Simulation summary

BeHgTe2 (I-42d), antisite Te on the Hg sublattice | DD-RSH-CAM | (2+/+) charge transition level above the VBM: 0.15 eV | (2+/+) charge transition level below the CBM: 1.98 eV | (+/0) charge transition level above the VBM: 0.46 eV | (+/0) charge transition level below the CBM: 1.66 eV | (0/−) charge transition level above the VBM: 1.47 eV | (0/−) charge transition level below the CBM: 0.65 eV
C2CaO4 (Pmna), substitutional N on the O site, Wyck. 8i, x/a = 0.18, y/b = 0.05, z/c = 0.39 | r2SCAN with HSE06 band edges | no-phonon line energy for hole trapping by the defect in charge state -1: 3.06 eV | reorganization energy for hole capture by the q = -1 defect: 1.02 eV | average vibrational quantum for hole capture by a center of charge -1: 94 meV | lower bound on the HR factor for hole capture at charge -1: 10.9 | classical barrier ΔEb for non-radiative hole capture in the -1 charge state: 1.01 eV | PL peak position for radiative hole capture by the -1 charge state: 2.03 eV
HfO4Zr (Pc), substitutional Sc on the Hf site complexed with substitutional Ta on the Hf site, long-range-ordered alloy | DFT-HSE06 | binding energy (positive means attraction) for Fermi energy at mid-gap: 0.21 eV | binding energy (positive means attraction) for neutral defects: 4.13 eV
Al7N8Sc (Cm), substitutional Mg on the Al site, 2a site at (0.51, 0, 0.01) | DFT-HSE06 (remark: further charges may be stable) | ZPL of the conduction-band-to-defect transition (initial charge state 0): 4.55 eV | relaxation energy E_rel (electron capture, initial charge 0): 0.73 eV | mean phonon energy of the q → q − 1 electron-capture transition with q = 0: 73 meV | Huang–Rhys factor (lower bound) for electron capture in the 0 charge state: 10.1 | classical barrier height Eb for radiationless electron capture at defect charge 0: 4.99 eV | emission peak energy for radiative electron capture in charge state 0: 3.82 eV
KO2Sc (R-3m), substitutional Pm on the Sc site, in the growth limit that most favours this defect | r2SCAN with HSE06 band edges | ΔEf(q = 0) with the Fermi energy at the VBM: 0.81 eV
ZnSi0.75Ge0.25N2 (Pna21), random alloy | DFT-r2SCAN | average Si–N nearest-neighbor distance: 1.75 Å | average Ge–N nearest-neighbor distance: 1.85 Å
Ca3MgTe4 (0 0 1) surface (P4/mmm), CaTe termination above CaTe and MgTe, from the bulk band edges | DFT-HSE06 | E_vac − E_VBM: 4.86 eV
M'-type DyO4Ta (0 0 1) surface, O termination above O and DyTa, from the bulk band edges | DFT-r2SCAN (remark: 4f levels left out) | electron affinity (EA): 3.34 eV
Ag3VSe3S (R3m), (0001) surface, ending in V over 3 Se and, on the other side, ending in 3 Ag over S | r2SCAN+rVV10 | averaged surface energy E_surf: 0.54 J/m² | mean tensile surface stress τ (in-plane average): 0.2 N/m
CdI2-type GeI2 (10-11) surface, I termination above Ge | r2SCAN+rVV10 | scalar surface stress ½ Tr f (positive if tensile): 0.1 N/m
GeNi2 (10-10) surface (P63/mmc), half a layer of Ni termination above NiGe | DFT-r2SCAN | surface formation energy: 1.73 J/m²
Zn2SiO4 (Pbca), (010) surface, ending in O over Zn | DFT-r2SCAN | shift of the outer O atoms toward the vacuum, relative to the slab midplane: 0.02 Å